Calculated properties

HISS run on Tl2MnSiSe4 (I-42m), point defect V_Si^0, 32 atoms/cell (remark: not the ground state; doubtful) finished: calculated largest spacing between adjacent energy levels near the Fermi level = 0.266 eV
r²SCAN run on K2SCl6 (C2/m), (001) surface, 11.1 Å film finished: IP = 6.60 eV